Q: What does PET-OMAD-S (machine-learned potential) give for wurtzite magnesium sulphide?
A: The shear modulus (Hill average) is 15.41 GPa, the Young's modulus (Hill average) is 42.32 GPa, the elastic constant C11 is 78.72 GPa, the elastic constant C12 is 48.28 GPa, the elastic constant C13 is 44.77 GPa and the elastic constant C33 is 69.58 GPa.

Q: What does LDA give for beryllium (space group P63/mmc, no. 194) (uniaxial strain ε = +1.2% along [0001])?
A: The density of states within about 0.2 eV of the Fermi level is 0.057 states/eV per atom, the Drude plasma energy (mean over directions) is 5.401 eV, the Drude plasma energy (in the basal plane) is 5.766 eV, the Drude plasma energy (along c) is 4.585 eV, the resistivity times mean free path, ρλ (mean over directions) is 20.99 10⁻¹⁶ Ω m² and the resistivity times mean free path, ρλ (in the basal plane) is 18.90 10⁻¹⁶ Ω m².